Simulation summary

According to BEEF-vdW, lanthanum on the yttrium site (La_Y) in tetragonal YZn6Ga2 (space group P4/mmm) (1/4 substitution) has a N(E) within ~0.4 eV of E_F of 0.252 states/eV per atom.
At the EV93 level, cubic perovskite BaMoO3 (space group Pm-3m) shows a N(E) within ~0.4 eV of E_F of 0.403 states/eV per atom.
According to LDA (VWN), gold on the rhodium site (Au_Rh) in cubic VRh3 (space group Pm-3m) (1/24 substitution) has a N(E) within ~0.4 eV of E_F of 0.827 states/eV per atom.
At the HSE level, chlorine on the oxygen site (Cl_O) in cubic Ra2ScPtO6 (space group Fm-3m) (1/24 substitution) (remark: doubtful: the cells may be in different spin or electronic states, so their differences needn't come from the stated change) shows a N(E) within ~0.4 eV of E_F of 0.378 states/eV per atom.
According to WC, monoclinic Fe3Pt4PdNi4 (space group Pm) has a N(E) within ~0.4 eV of E_F of 0.919 states/eV per atom, a degree of spin polarisation around E_F of -53.29 % and a largest local magnetic moment (spin contribution) of 3.166 Bohr magnetons.
At the HSEsol level, a neutral yttrium monovacancy (V_Y) in rhombohedral Ca5Y3S8 (space group R-3m) (supercell of 32 atoms) shows a N(E) within ~0.4 eV of E_F of 0.180 states/eV per atom.
At the HSE level, a neutral niobium antisite on the vanadium site (Nb_V) in tetragonal Ta4Nb3V (space group P4/mmm) (supercell of 32 atoms) shows a N(E) within ~0.4 eV of E_F of 1.163 states/eV per atom.
At the HISS level, germanium on the aluminum site (Ge_Al) in rhombohedral Ca2PdAl3 (space group R-3m) (1/12 substitution) shows a N(E) within ~0.4 eV of E_F of 0.363 states/eV per atom.
At the SCAN+rVV10 level, a neutral Sb-on-Ga antisite (site 6 of 6) in Ga3AlN2Sb2 (space group P1) (32-atom cell) shows a N(E) within ~0.4 eV of E_F of 0.207 states/eV per atom.
At the HSEsol level, a neutral interstitial carbon atom (C_i) in tetragonal Cr8Ru (space group I4/mmm) (supercell of 27 atoms) shows a N(E) within ~0.4 eV of E_F of 0.609 states/eV per atom.
At the GGA-PBEsol level, cadmium on the copper site (Cd_Cu) in cubic ZrCo4Cu (space group F-43m) (1/4 substitution) shows a N(E) within ~0.4 eV of E_F of 1.224 states/eV per atom, a degree of spin polarisation around E_F of -53.16 %, a net magnetic moment of the simulation cell (spin only) of 15.44 Bohr magnetons and a largest local magnetic moment (spin contribution) of 1.116 Bohr magnetons.
According to BEEF-vdW, tin on the nickel site (Sn_Ni) (6-fold site) in cubic GdNi7O12 (space group Im-3) (1/14 substitution) has a N(E) within ~0.4 eV of E_F of 0.584 states/eV per atom, a degree of spin polarisation around E_F of -17.84 %, a net magnetic moment of the simulation cell (spin only) of 20.05 Bohr magnetons and a largest local magnetic moment (spin contribution) of 6.748 Bohr magnetons.